At the WC level, the (11-20) facet of 2H-silicon carbide (7.7 Å film, hydrogen-capped) (remark: doubtful: it includes the strain energy of another functional's geometry) shows a surface energy relative to the bulk and H2 molecules of -0.040 J/m².
At the r2SCAN+rVV10 level, the (001) surface of SiGe (C2/c) (4.8 Å film, hydrogen-capped) (remark: doubtful: it includes the strain energy of another functional's geometry) shows a surface energy relative to the bulk and H2 molecules of 0.261 J/m².
At the r2SCAN level, the (0001) facet of lonsdaleite (carbon) (#194) (10.4 Å film, hydrogen-capped) shows a surface energy relative to the bulk and H2 molecules of -1.022 J/m².
At the PBE level, the (001) facet of diamond-cubic germanium (4.3 Å film, hydrogen-capped) shows a surface energy relative to the bulk and H2 molecules of 0.590 J/m².
According to revTPSS, the (110) facet of diamond cubic silicon (#227) (7.7 Å film, hydrogen-capped) (remark: doubtful: it includes the strain energy of another functional's geometry) has a surface energy relative to the bulk and H2 molecules of 0.089 J/m².
At the PBE level, the (11-20) facet of rhombohedral SnSiGe2 (#160) (8.4 Å film, hydrogen-capped) shows a surface energy relative to the bulk and H2 molecules of 0.240 J/m².
At the rev-vdW-DF2 level, the (10-10) facet of trigonal SnGe (#164) (7.4 Å film, hydrogen-capped) (remark: doubtful: it includes the strain energy of another functional's geometry) shows a surface energy relative to the bulk and H2 molecules of 0.392 J/m².
According to PET-MAD-S 1.6 (machine-learned potential), the (010) surface of SnSi2Ge3 (Imm2) (6.1 Å film, hydrogen-capped) has a surface energy relative to the bulk and H2 molecules of 0.326 J/m².